First-principles data

SiH₂F₂* ⟶ SiH₂F* + F* on the Si-terminated ZrSi₂(021) surface (c < a < b) / optB88-vdW//rev-vdW-DF2 (remark: the same calculation in rev-vdW-DF2 missed its lab check; DFT didn't follow the whole path) / activation barrier from the adsorbed reactant 0.36 eV / energy of the transition state relative to the gas-phase reactant 0.00 eV
reaction Ni(iPr-amd)2* → Ni(CH₃CH(CH₂)NC(CH₃)NCH(CH₃)CH₃)(iPr-amd)* + H* on Al/Ni-terminated NiAl(110) precovered with 4.9 C₂H₅ per nm², 1.64 nm² cell, iPr-amd: N,N'-diisopropylacetamidinate / optB88-vdW//rev-vdW-DF2 (remark: the same calculation in rev-vdW-DF2 missed its lab check on clean surfaces' barriers; the barrier may be too high, as the path starts above the reactants' lowest state) / activation barrier from the adsorbed reactant 2.31 eV / energy of the transition state relative to the gas-phase reactant 0.96 eV
elementary step BF₃* + * → BF₂* + F* on Ir(100) / rev-vdW-DF2 (remark: this method missed its lab check) / activation barrier from the adsorbed reactant 0.67 eV / energy of the transition state relative to the gas-phase reactant 0.47 eV
Si₃H₈* → SiH₃SiHSiH₃* + H* over RuSi(110) in the CsCl structure type, Ru/Si-terminated, carrying 3.1 PF₃/nm², surface cell area 0.97 nm² / rev-vdW-DF2 (remark: this method missed its lab check on clean surfaces' barriers; an adsorbate has partly split; it may split as it lands) / activation barrier from the adsorbed reactant 0.63 eV
SiCl₄(a) → SiCl₃(a) + Cl(a) on Si-terminated t-WSi₂(112) predosed to a coverage of 6.4 Br atoms/nm², surface cell area 1.24 nm² / RPBE//rev-vdW-DF2 (remark: the surface itself rearranges; the layer rearranges into a lower form than its reference; the layer has a lower arrangement that the search missed; counts from the reactant's rearranged layer; the top may be too high, as its layer is in a higher form than the reactant's; the reactant is unbound in this method, so this means little) / activation barrier from the adsorbed reactant 3.42 eV
the reaction O2* → 2 O* on Rh(111) precovered with 9.9 CO per nm², 1.01 nm² cell / r2SCAN+rVV10//rev-vdW-DF2 (remark: the same calculation in rev-vdW-DF2 missed its lab check on clean surfaces' barriers; the slab's lower magnetic state isn't used) / activation barrier from the adsorbed reactant 0.27 eV / reverse activation barrier from the separately adsorbed products 2.71 eV / energy of the transition state less that on the clean surface, both relative to the gas 0.75 eV
the reaction SiCl4* → SiCl3* + Cl* on Si-terminated C54-TiSi2(111) precovered with 8.8 CH3 per nm², 1.36 nm² cell / rev-vdW-DF2 (remark: this method missed its lab check on clean surfaces' barriers; the surface itself rearranges; may include a further rebuilding of the surface; the barrier may be too low, as DFT didn't follow the whole path) / activation barrier from the adsorbed reactant 1.62 eV / energy of the transition state relative to the gas-phase reactant 1.28 eV
reaction Ti(N(CH3)2)2Cl2* → Ti(CH3NCH2)(N(CH3)2)Cl2* + H* on Al-terminated Al3Ti(110) precovered with 2.9 CH3CH(CH2)CH3 per nm², surface cell area 1.4 nm² / rev-vdW-DF2 (remark: this method missed its lab check on clean surfaces' barriers; the layer rearranges into a higher form than its reference, and a lower one may exist; the search may have missed a lower arrangement of the layer) / activation barrier from the adsorbed reactant 1.56 eV / energy of the transition state relative to the gas-phase reactant 0.46 eV / energy of the transition state less that on the clean surface, both relative to the gas 1.03 eV
elementary step CH₃NNH* + * → CH₃NN* + H* on Pt(111) / RPBE//rev-vdW-DF2 / activation barrier from the adsorbed reactant 0.72 eV / energy of the transition state relative to the gas-phase reactant 0.10 eV
elementary step Mo(C₆H₆)(CO)₃(ads) → Mo(cyclo[CCHCHCHCHCH])(CO)₃(ads) + H(ads) on Mo(110) precovered with 9.1 NH nm⁻², surface cell area 1.75 nm² / RPBE//rev-vdW-DF2 (remark: the layer rearranges into a lower form than its reference; the barrier may be too high, as the path starts above the reactants' lowest state; counts from the reactant's rearranged layer; the top may be too high, as its layer is in a higher form than the reactant's) / activation barrier from the adsorbed reactant 1.63 eV
CH₃CCHC* → CH₂CCHC* + H* step on the (101) face of Al/Cu-terminated θ-CuAl₂ / optB88-vdW//rev-vdW-DF2 (remark: the same calculation in rev-vdW-DF2 missed its lab check) / activation barrier from the adsorbed reactant 1.53 eV
CH₃CH₂I* → CH₂CH₂I* + H* step on the (0001) facet of Ru precovered with 1.3 DMBD per nm², 1.59 nm² cell, dmbd: 2,3-dimethylbutadiene / RPBE//rev-vdW-DF2 (remark: a reactant or product has no intact minimum; further bonds break past the saddle) / activation barrier from the adsorbed reactant 0.20 eV
the reaction SiH3Cl* → SiH3* + Cl* on Ni-terminated δ-Ni2Si(100) (axes b < a < c) precovered with 5.7 Cl per nm², 1.05 nm² cell / RPBE//rev-vdW-DF2 (remark: the layer rearranges into a higher form than its reference, and a lower one may exist; the barrier may be too high, as the path starts above the reactants' lowest state) / activation barrier from the adsorbed reactant 0.55 eV
formation of Al(CH₃)₂* and CH₃* from Al(CH₃)₃* on the Al-terminated (110) face of Al₃Ta precoated with aluminum at 17.2 at./nm², surface cell area 1.4 nm² / optB88-vdW//rev-vdW-DF2 (remark: the same calculation in rev-vdW-DF2 missed its lab check on clean surfaces' barriers; the surface itself rearranges) / activation barrier from the adsorbed reactant 0.16 eV / reverse activation barrier from the separately adsorbed products 0.21 eV / energy of the transition state relative to the gas-phase reactant -0.63 eV
loss of one I from SiI₂OC(CH₃)(CHC(CH₃)(O))* to form SiIOC(CH₃)(CHC(CH₃)(O))* and I* on mixed Co/Si-terminated CoSi₂(110) / RPBE//rev-vdW-DF2 / activation barrier from the adsorbed reactant 0.24 eV
reaction HfCp(NH)Cl* → Hf(NH)Cl* + (Cp)* on Hf/N-terminated HfN(100) / r2SCAN+rVV10//rev-vdW-DF2 (remark: the same calculation in rev-vdW-DF2 missed its lab check; the barrier may be too low, as DFT didn't follow the whole path; a much lower path may exist; DFT didn't follow the whole path) / activation barrier from the adsorbed reactant 1.46 eV
reaction AlH2(Me-amd)* → AlH(Me-amd)* + H* on Al/Cu-terminated η2-CuAl(001) (axes b < c < a), Me-amd: N,N'-dimethylacetamidinate / r2SCAN+rVV10//rev-vdW-DF2 (remark: the same calculation in rev-vdW-DF2 missed its lab check; the barrier may be too low, as DFT didn't follow the whole path) / activation barrier from the adsorbed reactant 0.57 eV / energy of the transition state relative to the gas-phase reactant -1.99 eV
the reaction SiBrCl* → SiCl* + Br* on Sc/Si-terminated ScSi(010) (axes c < a < b) / r2SCAN+rVV10//rev-vdW-DF2 (remark: the same calculation in rev-vdW-DF2 missed its lab check; the saddle is mainly another motion than the bond's breaking) / activation barrier from the adsorbed reactant 0.00 eV
O loss from HCO* to give CH* and O* on the Si-terminated (210) facet of HfSi (axis convention b < c < a) / rev-vdW-DF2 (remark: this method missed its lab check) / activation barrier from the adsorbed reactant 0.66 eV
the reaction Ni(EtCp)2* → Ni(cyclo[C(CHCH3)CHCHCHCH])(EtCp)* + H* on Ni/Si-terminated NiSi(111) precovered with 2.6 N(CH3)2 per nm², 1.54 nm² cell / RPBE//rev-vdW-DF2 (remark: the reactant is unbound in this method, so this means little) / activation barrier from the adsorbed reactant 1.02 eV
the reaction Si2Cl6* → 2 SiCl3* on Si-terminated PtSi(011) (axes b < a < c) precovered with 15.8 Si per nm², 1.58 nm² cell / optB88-vdW//rev-vdW-DF2 (remark: the same calculation in rev-vdW-DF2 missed its lab check on clean surfaces' barriers; the search may have missed a lower arrangement of the layer; DFT didn't follow the whole path) / activation barrier from the adsorbed reactant 0.67 eV / energy of the transition state relative to the gas-phase reactant -0.09 eV
splitting of SiClCH₃* into CH₃* and SiCl* on the Mo₅Si₃(110) surface with silicon as the outermost layer / r2SCAN+rVV10//rev-vdW-DF2 (remark: the same calculation in rev-vdW-DF2 missed its lab check) / activation barrier from the adsorbed reactant 1.65 eV
reaction AlH3(N(CH3)3)* → AlH2(N(CH3)3)* + H* on Al-terminated RuAl(100) precovered with 2.5 Me-amd per nm², 1.61 nm² cell, Me-amd: N,N'-dimethylacetamidinate / r2SCAN+rVV10//rev-vdW-DF2 (remark: the same calculation in rev-vdW-DF2 missed its lab check on clean surfaces' barriers) / activation barrier from the adsorbed reactant 0.90 eV
reaction Al(N(CH₃)₂)3Br* → Al(N(CH₃)₂)3* + Br* on Al-terminated D023-ZrAl₃(110) / r2SCAN+rVV10//rev-vdW-DF2 (remark: the same calculation in rev-vdW-DF2 missed its lab check) / activation barrier from the adsorbed reactant 0.68 eV
the reaction AlH(CH3)2* → Al(CH3)2* + H* on Al/Rh-terminated RhAl(110) precovered with 3.0 CH2CHCH2 per nm², 1.01 nm² cell / r2SCAN+rVV10//rev-vdW-DF2 (remark: the same calculation in rev-vdW-DF2 missed its lab check on clean surfaces' barriers) / activation barrier from the adsorbed reactant 0.16 eV / reverse activation barrier from the separately adsorbed products 0.34 eV / energy of the transition state relative to the gas-phase reactant -2.60 eV